Computed values

Crystal	Symmetry	Theory	Unscreened free-carrier plasma energy ħω_p [eV]	Smallest principal value of unscreened ħω_p [eV]	First (lowest) plasmon energy [eV]	Localised surface plasmon Q factor (−ε_1/ε_2) for 633 nm light	Solar absorptance at zero transmittance [%]	Daylight transmission at 10 nm thickness [%]
CaPt4Zn4	P42/nmc	r2SCAN meta-GGA	4.18	3.48	11.45	0.12	39	27